Computed values

monoclinic ZrO2, Zr-site Fe, charge -2, spin 2, about C1 symmetry, nucleus: Zr with 7 O at 1.96 to 2.34 Å, 3.87 Å from the atom with the most spin; PBEsol on HSE06 geometries (remark: hardly checked against measurements for such a metal; the isotropic part is numerically unsure by about 3 MHz; the isotropic part lacks core polarization); isotropic ⁹¹Zr hyperfine coupling a: -2.71 MHz